Simulation summary

[LDA] In2BiSbS2 in Cm: effective mass of electrons = 0.13 m_0
[rVV10] ordered In0.5Al0.25Ga0.25S0.5Se0.5 in Pm: effective mass of electrons = 0.12 m_0
[r2SCAN+D3(BJ)-ATM+SOC] ordered In0.2Ga0.4Al0.4P in I-4m2: effective mass of electrons = 0.32 m_0
[HSE06] ZrTi2S2Se4 in C2 (remark: doubtful): effective mass of electrons = 0.56 m_0
[vdW-DF2] PbAg2Se2 in P-3m1: effective mass of electrons = 0.14 m_0
[HSE06+D3(BJ)] Sc3H2FBr3I3 in Cm: effective mass of electrons = 1.72 m_0
[LDA] ordered WSe1.25S0.25Te0.5 in P1: effective mass of electrons = 0.53 m_0
[PBEsol] Rb2NaNbSe4 in I-42m: effective mass of electrons = 0.78 m_0
[OFR2] K2ZnO2 in I4/mmm: effective mass of electrons = 0.62 m_0
[TASK] RaAs2O6 in P-31m: effective mass of electrons = 0.54 m_0
[PBEsol] Sr2CdO3 in Immm: effective mass of electrons = 0.37 m_0
[MS0] ordered Rb0.75K0.25NaS in I4mm: effective mass of electrons = 0.32 m_0
[r²SCAN] ordered Mg0.4Zn0.4Cd0.2S in Cm: effective mass of electrons = 0.23 m_0
[PBEsol] ordered Mg2PbSe2.5S0.5 in C2/m (remark: doubtful): effective mass of electrons = 0.29 m_0
[BEEF-vdW] Cu3TaS3Te in R3m: effective mass of electrons = 1.24 m_0
[mBJ] ordered AgGaSe0.5S0.5Te in P1: effective mass of electrons = 0.17 m_0
[MVS] CaLaAsTe in R3m: effective mass of electrons = 0.37 m_0
[r²SCAN] Cd2SrS3 in Immm: effective mass of electrons = 0.18 m_0
[r²SCAN] MgAg2SnSe4 in I-42m: effective mass of electrons = 0.10 m_0
[r²SCAN] RbCdSbCl6 in P312 (remark: doubtful): effective mass of electrons = 1.24 m_0
[optPBE-vdW] HgGa2SeTe3 in P1: effective mass of electrons = 0.08 m_0
[r²SCAN] Cs4AgAuPAs in Cm: effective mass of electrons = 0.40 m_0
[PBEsol] NiPtGeO6 in Cm: effective mass of electrons = 1.61 m_0
[mTASK] CaRuO4 in I41/a: effective mass of electrons = 2.90 m_0